DFT results

Q: What does ωB97M-V/C-PCM//B3LYP-D4 give for NH4⁺-assisted cleavage by F⁻ of the Si–O bond in a Si(OSiH3)2(OH)-OSiH3 cluster representing SiO2 in water (microsolvated by 3 additional H2O, c(preassociated etchant) = 1 mol/L, associative path) (remark: this method missed its lab check)?
A: The Gibbs energy barrier at 25 °C (largest rise from the reactants or any minimum reached first) is 69.4 kJ/mol and the log10 of the Eyring rate per bond in s⁻¹ (25 °C, 1 mol/L of preassociated etchant) is 0.6.

Q: What does ωB97M-V/SMD//B3LYP-D4 give for the reaction [Al(OH)3–NH2]⁻(aq) + HF2⁻(aq) (Al–N cleavage, cluster model of AlN in base) (3 additional explicit waters, etchant concentration 1 mol/L, via initial coordination of the entering group to the metal) (remark: this method missed its lab check; continuum solvation is poor at so high a charge; the metal has fewer neighbors than in many solids, so may react far more easily than its film; the metal may hold too few waters; ωB97M-V's barriers on metals are below measured ones)?
A: The Gibbs energy barrier at 25 °C (largest rise from the reactants or any minimum reached first) is 12.6 kJ/mol and the log10 of the Eyring rate per bond in s⁻¹ (25 °C, 1 mol/L of etchant) is 10.6.

Q: What does r²SCAN-D4/SMD//B3LYP-D4 give for Si–N bond cleavage in the silicon nitride cluster model Si(NHSiH3)2F-NHSiH3 by HF with HCl in aqueous solution (microsolvated by 3 additional H2O, c(preassociated etchant) = 1 mol/L, associative path) (remark: this method missed its lab check; ωB97M-V's Si-N barriers are far below those from measured etch rates)?
A: The Gibbs energy barrier at 25 °C (largest rise from the reactants or any minimum reached first) is 45.0 kJ/mol and the log10 of the Eyring rate per bond in s⁻¹ (25 °C, 1 mol/L of preassociated etchant) is 4.9.

Q: What does PBE0-D3(BJ)/SMD//B3LYP-D4 give for the aqueous oxidation of the Ge-H bond of Ge(SiH3)F2-H (a cluster model of SiGe) by HO2⁻ (3 further explicit waters, etchant at 1 mol/L, multistep oxidation) (remark: this method missed its lab check; ωB97M-V's barriers for Ge and SiGe are far above those from measured etch rates)?
A: The Gibbs energy barrier at 25 °C (largest rise from the reactants or any minimum reached first, even off the path) is 103.8 kJ/mol and the log10 of the Eyring rate per bond in s⁻¹ (25 °C, 1 mol/L of etchant) is -5.4.

Task: estimate the ωB97M-V/C-PCM//B3LYP-D4 result for Si-Si oxidation in SiH(SiH3)2-SiH3 (Si cluster model) by aqueous H2O2 + HCl (one-step oxidation by 1 molar preassociated etchant with 3 added explicit waters) (remark: this method missed its lab check).
Answer: Gibbs energy barrier at 25 °C (largest rise from the reactants or any minimum reached first) 142.0 kJ/mol and log10 of the Eyring rate per bond in s⁻¹ (25 °C, 1 mol/L of preassociated etchant) -12.1

Q: What does PBE0-D3(BJ)/SMD//B3LYP-D4 give for Si(CH3)(OH)2–OSiH3 + HF·H3O⁺ (aqueous Si–O cleavage, low-k OSG cluster model) (reactants plus 3 explicit H2O, preformed etchant complex conc. 1 M, associative mechanism, alt. to lowest path found) (remark: this method missed its lab check)?
A: The Gibbs energy barrier at 25 °C (largest rise from the reactants or any minimum reached first) is 67.0 kJ/mol.

Task: estimate the r²SCAN-D4/SMD//B3LYP-D4 result for the aqueous-phase water attack that breaks the Si-O bond of the Si oxynitride model cluster Si(OSiH3)2(NH2)-OSiH3 (associative reaction in pure water with 3 more waters included explicitly, alternative to the lowest route found) (remark: this method missed its lab check).
Answer: Gibbs energy barrier at 25 °C (largest rise from the reactants or any minimum reached first) 67.6 kJ/mol

Q: What does r²SCAN-D4/SMD//B3LYP-D4 give for the silicon nitride wet-etch step in which water, aided by NH3, cleaves the Si-N bond of the model cluster Si(NHSiH3)2(OH)-NHSiH3 in aqueous solution (3 extra explicit H2O, [etchant] = 1 M, associative alternative to the lowest pathway found) (remark: this method missed its lab check; ωB97M-V's Si-N barriers are far below those from measured etch rates)?
A: The Gibbs energy barrier at 25 °C (largest rise from the reactants or any minimum reached first) is 57.0 kJ/mol.